DFT results

compound  space group  case  method  remark  uniaxial stress, positive in tension [GPa]
NpNi2Ge2  P4/mmm  uniaxial ε_[001] = +1.5%, ε_⊥ = 0  PBEsol  doubtful  2.749
ordered Nb3In0.5Ga0.5  Pm-3  uniaxial ε_[111] = +2.4%, ε_⊥ = 0  PBEsol  -  4.560
Rh3Zn2Sb  P-3m1  ε_[11-20] = -1.6%, uniaxial  PBEsol  doubtful: the k-mesh, or the interpolation on it, may be too coarse  0.573
GaIn3N2Sb2  Pm  uniaxial ε_[001] = +2.4%, ε_⊥ = 0  r2SCAN  -  1.076